DFT results

| crystal | space group | case | theory | remark | result |
|---|---|---|---|---|---|
| (100) Ti₂Ni₂Al surface | P4/mbm | 10.1 Å film | vdW-DF-cx | - | work function φ 3.4 eV |
| (010) fergusonite GdTaO₄ surface | C2/c | 5.5 Å film | HSE06 hybrid DFT | - | calculated energy gap 5.7 eV |
| Mn2FeB2 | P4/mbm | (101) surface, 9.0 Å film | HISS | - | DOS near EF (about ±0.2 eV) 0.153 states/eV per atom; spin polarization near the Fermi level 47.83 %; maximum local spin moment 3.819 μB |
| Ge₇C | Pmm2 | point defect P_Ge (site 2 of 5), 14.3% P | r²SCAN+rVV10 | - | DOS near EF (about ±0.4 eV) 0.191 states/eV per atom |
| (101̄0) Ru₂Rh surface | P3̄m1 | 9.3 Å film | DFT-LDA | doubtful: it includes the strain energy of another functional's geometry | surface energy 3.5 J/m² |
| Ba₂InO₄ | I4/mmm | - | SevenNet-l3i5 (machine-learned potential) | - | volume per atom 18 Å^3/atom |
| Zr₂WGe₂ | P4/mbm | point defect Hf_Zr, 1 in 12 | DFT (PBEsol) | - | DOS near EF (about ±0.4 eV) 0.352 states/eV per atom |
| Mg₂Rh₄AlSi | P4/mmm | - | DFT (PBEsol) | doubtful | E_mix (ref. MgRh₂Si and MgRh₂Al, both Fm3̄m) -35.90 meV atom⁻¹ |